Simulation summary

formula & space group & system & functional & result \\
\hline
Y$_{3}$Pd$_{2}$Zn$_{7}$ & No. 166 & - & DFT (r2SCAN) & interband contribution to ε$_{2}$ at 0.5 eV 134; interband contribution to ε$_{2}$ at 0.75 eV 70; interband contribution to ε$_{2}$ at 1 eV 40; interband contribution to ε$_{2}$ at 1.25 eV 23; interband contribution to ε$_{2}$ at 1.5 eV 14; interband contribution to ε$_{2}$ at 2 eV 8.0 \\
ordered Sr$_{0.5}$Ca$_{0.5}$Po & No. 166 & - & r2SCAN+rVV10 & E$_{f}$ -1.7 eV atom⁻¹ \\
Pt$_{6}$InAs & No. 123 & - & DFT (r2SCAN) & ħω_p (intraband, unscreened) 3.03 eV; minimum principal-axis bare plasma energy ħω_p,min 2.91 eV; lowest volume plasmon energy E$_{p}$ 20.49 eV; solar absorptivity of the opaque material 40 %; T$_{vis}$ of a 10 nm film 13 %; hyperbolic spectral bandwidth Δ(ħω) 0.00 eV \\
CaNi2Al & P63/mmc & - & DFT (r2SCAN) & V$_{zz}$(Ca) -4.42 ×10²¹ V/m²; Ca quadrupolar asymmetry parameter η$_{Q}$ 0.00; absolute value of eQV_zz/h at the calcium nucleus 4.36 MHz; highest pure quadrupole resonance frequency of calcium 0.934 MHz; V$_{zz}$(Ni) 3.45 ×10²¹ V/m²; Ni quadrupolar asymmetry parameter η$_{Q}$ 0.00 \\
PbGa$_{2}$Br$_{4}$ & No. 65 & - & r2SCAN+rVV10 & Br 4p PDOS per atom integrated over occupied states 5.3; bromine 4p band centre (filled states only, valence band top at zero) -3.34 eV \\
MgTiPd$_{2}$Bi$_{2}$ & No. 122 & - & DFT (r2SCAN) & absolute value of eQV_zz/h at the titanium nucleus 2.49 MHz; highest pure quadrupole resonance frequency of titanium 0.533 MHz; V$_{zz}$(Bi) -9.90 ×10²¹ V/m²; Bi quadrupolar asymmetry parameter η$_{Q}$ 0.49; absolute value of eQV_zz/h at the bismuth nucleus 101 MHz; highest pure quadrupole resonance frequency of bismuth 16.5 MHz \\
PtInGa$_{2}$ & No. 63 & - & DFT (r2SCAN) & ratio of absorption cross-section to particle volume for a small sphere suspended in water at wavelengths of 400 to 700 nm 10 μm²/μm³; ratio of absorption cross-section to particle volume for a small sphere suspended in water at wavelengths of 700 to 1350 nm 3.4 μm²/μm³ \\
Rb$_{3}$Sm$_{2}$AcTe$_{6}$ & No. 12 & - & r2SCAN+rVV10 & volume 40 Å³ per atom \\
Ca$_{2}$Pd$_{4}$Ga$_{3}$Ge & No. 115 & - & DFT (r2SCAN) & interband contribution to ε$_{2}$ at 0.5 eV 86; interband contribution to ε$_{2}$ at 0.75 eV 60; interband contribution to ε$_{2}$ at 1 eV 40; interband contribution to ε$_{2}$ at 1.25 eV 34; interband contribution to ε$_{2}$ at 1.5 eV 23; interband contribution to ε$_{2}$ at 2 eV 11 \\
Ca(H$_{2}$PO$_{4}$)$_{2}$·H$_{2}$O & No. 2 & - & r2SCAN+rVV10 & V$_{zz}$(Ca) 1.99 ×10²¹ V/m²; Ca quadrupolar asymmetry parameter η$_{Q}$ 0.57; absolute value of eQV_zz/h at the calcium nucleus 1.96 MHz; highest pure quadrupole resonance frequency of calcium 0.405 MHz \\
Sc$_{6}$Co$_{2}$Ir & No. 71 & - & DFT (r2SCAN) & E$_{f}$ -0.4 eV atom⁻¹ \\
Gd$_{2}$O$_{2}$Te & No. 139 & - & DFT (r2SCAN) & modulus of rigidity 41.2 GPa; Young modulus 106 GPa; Poisson's ratio ν 0.29; mass density 7.95 g/cc; B 81.2 GPa; A^U 1.4 \\
Ca$_{3}$Pt$_{2}$Bi$_{3}$ & No. 63 & - & r2SCAN+rVV10 & Pt 5d PDOS per atom integrated over occupied states 9.3; band center ε_5d − E$_{F}$ of occupied Pt states -3.15 eV; Bi 6s PDOS per atom integrated over occupied states 1.8; band center ε_6s − E$_{F}$ of occupied Bi states -11.39 eV; Bi 6p PDOS per atom integrated over occupied states 4.0; band center ε_6p − E$_{F}$ of occupied Bi states -3.07 eV \\
Hf$_{2}$ZrSn & No. 63 & Mössbauer signal from 119Sn nuclei & DFT (r2SCAN) & δ(Sn) relative to CaSnO$_{3}$ or SnO$_{2}$ 1.64 mm/s; electric quadrupole splitting at the tin nucleus 0.32 mm/s; V$_{zz}$(Sn) -3.84 ×10²¹ V/m²; Sn quadrupolar asymmetry parameter η$_{Q}$ 0.17 \\
MgTiIrIn & No. 216 & - & DFT (r2SCAN) & pressure derivative of the band gap 15.0 meV/GPa; computed slope of E$_{g}$ versus the natural logarithm of volume -2.19 eV; computed rate of change of the minimum vertical gap with the natural logarithm of volume -1.98 eV; B 147 GPa \\
CoB$_{4}$O$_{7}$ & No. 63 & - & r2SCAN+U & ⟨q$_{Bader}$⟩(Co) 1.47 e; ⟨q$_{Bader}$⟩(B) 2.44 e; ⟨q$_{Bader}$⟩(O) -1.60 e \\